Computed values

| Crystal | Symmetry | Case | Theory | Remark | Result |
|---|---|---|---|---|---|
| Tl₂Zn₃S₄ | C222, #21 | - | r2SCAN | - | volume 22.8 Å^3/atom |
| Si8O17 | Cmm2 | - | r2SCAN | - | magnetic moment per atom 0.00 μB per atom |
| VFeCo2 | P4/mmm | - | r2SCAN | - | volume 11.3 Å^3/atom |
| ScGeSe3 | P-31m | - | r2SCAN+rVV10 | - | volumetric mass density 4.71 g/cc; cohesive energy 4.39 eV/atom |
| YZrRe2Os2 | Cmc21 | (023) surface | r2SCAN | - | surface energy 2.60 J/m2 |
| Ta3Mn3N | I41md | - | r2SCAN | - | modulus of elasticity in shear 137 GPa; Young's modulus (Y) 323 GPa |
| Mo3CrSi8 | P4/mmm | - | r2SCAN | - | bulk modulus K 216 GPa |
| NiPd3Pt2 | P4/mmm | - | r2SCAN | - | modulus of elasticity in shear 76 GPa; Young's modulus (Y) 204 GPa |
| La₄NiO₈ | Cmmm, #65 | (110) surface plane | r2SCAN+U | with the H2O split | E_ads(H₂O) on a metal or metalloid ion -1.46 eV; CO adsorption energy minus H₂O adsorption energy on a metal/metalloid cation 1.07 eV |
| GaAlO₃ | R32, #155 | - | r2SCAN | - | volume 9.1 Å^3/atom |
| PtSbAs | Pnma, #62 | - | LDA | - | magnetic moment per atom 0.00 μB per atom |
| Cd2SnGeN4 | I-4 | - | r2SCAN | - | enthalpy of formation 0.02 eV/atom |